Computed values

Ru3AlCo3 [R3m] (-3.6% uniaxial strain along [0001]) was studied in SevenNet-0 (machine-learned potential) (remark: not the ground state), where its strain energy equals 11.71 meV per atom and its uniaxial stress σ (positive in tension) equals -7.724 GPa.
CsPbBr3 [Cmcm] (-2% uniaxial strain along [100]) was studied in N12, where its strain energy equals 1.214 meV per atom and its uniaxial stress σ (positive in tension) equals -0.427 GPa.